Computed values

Formula	Case	Functional	Remark	Result
initially bare Mo(110), after adsorbing 1.2 F per nm²	reaction HF(g) → F(surface) + 1/2 H2(g), 0.84 nm² cell	r²SCAN+rVV10	this method missed its lab check	mean energy of reaction for building up this coverage from zero -1.49 eV
clean Rh(111)	W atom (in Cl5W; bonded to 5 Cl, and to 3 Rh of the surface) of reacted WCl6 (split into Cl5W (on Rh) and Cl (on Rh)), θ = 1.01 nm⁻²	r²SCAN ΔSCF on r²SCAN+rVV10 geometries	its lab check passed, but had no case like this; its calibration, in a metal, may not carry over; other products may be lower; less sure for a transition metal in a compound	W 4f7/2 core-level binding energy relative to EF (calibrated against one experimental peak) 32.36 eV
α-cristobalite SiO2(101) with 2.4 OSiMe3 and 2.4 OH per nm²	O atom (in a molecule with no bond to the surface; bonded to C; accepting an H bond from O) of intact adsorbed acetic acid, coverage 0.61 per nm²	PBEsol ΔSCF on r²SCAN+rVV10 geometries	its lab check passed, but had no case like this; one of several forms of this termination; at best metastable, as a reacted form is lower	O 1s binding energy (referenced to the vacuum level of the adsorbate-free surface, calibrated to one measured line) 537.15 eV; EB(O 1s) − EB(substrate O 1s) -0.07 eV
water-induced Si–N bond scission in aqueous Si(CH3)2(NH2)-NHSiH3 (a molecular model of SiCN)	+3 explicit H2O, pure H2O, direct, no adduct	LC-ωPBE-D3(BJ)/SMD//B3LYP-D4	this method missed its lab check; a lower path may exist; ωB97M-V's Si-N barriers are far below those from measured etch rates	Gibbs free energy barrier at 25 °C (largest rise from the reactants or any preceding minimum) 116.6 kJ mol⁻¹; log10 of the reaction rate per bond in 1/s from the Eyring equation for pure water at 25 °C -7.6
CH3C(CH2)NH2 adsorbed on Cu(111)	-	optB88-vdW//rev-vdW-DF2	the same calculation in rev-vdW-DF2 missed its lab check	energy of adsorption (negative = exothermic) -0.91 eV; formation energy relative to CH4(g), NH3(g) and H2(g) 2.31 eV
vacancy-compensated Zn-doped Pca2₁ ZrO2, Zn on 3.12% of cation sites and vacancies on 1.56% of O sites	(001) film with εxx = εyy = 0% in the film plane, one quasirandom Zr31ZnO63 supercell, monodomain, index 1 for the long axis, index 3 for the polarization direction relative to fluorite	r²SCAN	not checked against measurements	d33,eff of a clamped film along the film normal -3.52 pm/V
gaseous CF2ClCF2Cl⁻	doublet, much stretched, anion of: 1,2-dichlorotetrafluoroethane	ωB97X-D3(BJ)	-	minimum Hirshfeld atomic charge q(Cl) -0.61 e; most positive stockholder (Hirshfeld) charge of any Cl atom -0.15 e; minimum Hirshfeld atomic charge q(C) 0.01 e; most positive stockholder (Hirshfeld) charge of any C atom 0.10 e; minimum Hirshfeld atomic charge q(F) -0.10 e; most positive stockholder (Hirshfeld) charge of any F atom -0.08 e
oxidation of the Ga–As bond in the GaAs cluster model Ga(OH)2(H2O)-AsH2 by H2O2 in aqueous solution	no further explicit waters, etchant at 1 mol/L, an alternative to the lowest path found, multistep oxidation	PBE0-D3(BJ)/SMD//B3LYP-D4	this method missed its lab check; the metal has fewer neighbors than in many solids, so may react far more easily than its film; the metal may hold too few waters; ωB97M-V's barriers on metals are below measured ones	Gibbs free energy barrier at 25 °C (largest rise from the reactants or any preceding minimum) 98.9 kJ mol⁻¹